Computed values

* ordered Ir3In0.5Al0.5 (P4/mmm, no. 123), neutral Ir_Al, 32-atom host supercell, chemical potentials taken from the elemental phases: HSE (remark: doubtful: it includes the strain energy of another functional's geometry) E_form 0.6 eV
* Nb5V2CN6 (P3m1, no. 156), P_N (site 2 of 6), P doping level: 16.7%: r²SCAN mean density of states in a window of roughly ±0.4 eV centred on EF 0.317 states/eV per atom
* TiNbO4 (Pmma, no. 51), neutral V_Nb, 24-atom host supercell, chemical potentials taken from the elemental phases: r²SCAN+D3(BJ)-ATM E_form 5.0 eV
* PdNiIn3 (10-10) surface (P-3m1, no. 164), 15.4 Å slab: HSE mean density of states in a window of roughly ±0.2 eV centred on EF 0.307 states/eV per atom